Calculated properties

chalcopyrite magnesium silicon diphosphide by AMSET without the carriers' screening of phonons (r²SCAN's bands fitted to HSE06's, with spin-orbit coupling) → fraction of electron scattering due to polar phonons in the pure crystal at 900 K 92 %, thermoelectric power factor (PF) anisotropy ratio, best/worst axis, with electron doping optimised for the best axis (AMSET, T = 900 K) 1.5, maximum n-type power factor along the best axis at 900 K (AMSET) 27.2 μW/(cm K²), n-type electrical conductivity from AMSET at a carrier density of 10¹⁹ cm⁻³ and T = 900 K 72 S/cm, μe (n = 10¹⁹ cm⁻³, 900 K, AMSET) 45 cm2/V·s
anticotunnite rubidium sulphide by r²SCAN+rVV10 → ΔHf -1.23 eV atom⁻¹; vs expt.: Rb2S (Fm-3m): formation enthalpy -348.3 kJ/mol (298 K)
orthorhombic AuYO3 (Pbcm) by DFT-r2SCAN → magnetic moment per atom 0.00 Bohr magnetons per atom
orthorhombic Zn2HgS3 (Cmc21) by r²SCAN+rVV10 → magnetic moment per atom 0.00 Bohr magnetons per atom
Sc3Ti5N8 (R-3m) by DFT-r2SCAN → room-temperature resistivity 23.2 μΩ·cm
CdAlBiTe (R3m) by DFT-r2SCAN → density 5.90 g/cm3, ΔE vs. competing phases 2 meV per atom, atomisation energy per atom 2.59 eV atom⁻¹
monoclinic Cd2MgTe3 (Cc), temperature: 300, mass of: Cd, mass: 200.6 by Boltzmann equation in r²SCAN+rVV10, with Cd's mass set to 200.6 → κl,avg (300 K, BTE, r2SCAN, mass of one element modified) 2.39 W/mK, phonon thermal conductivity κph in the highest-κ direction at 300 K, from the Boltzmann equation with r2SCAN and a modified mass for one element 2.66 W/mK, lattice thermal conductivity along the least conductive direction at 300 K (BTE, r2SCAN, one element's atomic mass modified) 2.22 W/mK, κL,max/κL,min at 300 K (r²SCAN, BTE, mass of one element modified) 1.20, direction-averaged κL at 300 K without isotope scattering (r2SCAN phonon BTE, modified atomic mass for one element) 2.41 W/mK, average frequency-normalised phonon broadening at 300 K from Boltzmann transport in r2SCAN with a modified mass for one element 2.12 %
orthorhombic InLa2Te (Cmcm) by DFT-r2SCAN → ΔHf -1.25 eV atom⁻¹